{"formula": "trigonal Pb4HgZnTe6", "sg": "P3m1", "xc": "SevenNet-l3i5 (machine-learned potential)", "cell volume per atom [Å^3/atom]": 42.0}
{"formula": "tetragonal ordered Hg0.5Zn0.5O", "sg": "I-42d", "xc": "LDA", "remark": "doubtful: it relaxed to a cell whose proportions differ from the given one's by over 8%", "cell volume per atom [Å^3/atom]": 13.6}
{"formula": "hexagonal SrCdOSe", "sg": "P63mc", "case": "on the lattice of BaCdOSe", "xc": "HSE", "theoretical electronic band gap [eV]": 2.27}
{"formula": "Ti3Ir2NiAl3", "sg": "P-62m", "case": "+1.5% biaxial strain in the (0001) plane", "xc": "BEEF-vdW", "cell volume per atom [Å^3/atom]": 15.2}
{"formula": "tetragonal LaSc2Zn", "sg": "P4mm", "xc": "rev-vdW-DF2", "theoretical electronic band gap [eV]": 0.00}
{"formula": "monoclinic AgSe", "sg": "C2/m", "xc": "HSE", "electronic density of states near the Fermi level (within about 0.4 eV) [states/eV per atom]": 0.320}
{"formula": "Cs2RuClBr5", "sg": "I4mm", "xc": "AM05", "electronic density of states near the Fermi level (within about 0.2 eV) [states/eV per atom]": 0.703, "spin polarization ratio near the Fermi energy [%]": -99.88, "largest on-site spin moment [Bohr magnetons]": 1.372}
{"formula": "trigonal Cd3Hg3S2Se4", "sg": "P3m1", "xc": "PET-OMat-S (machine-learned potential)", "minimum optical phonon frequency ω_min at the Γ point (imaginary modes negative) [cm^-1]": 17.80}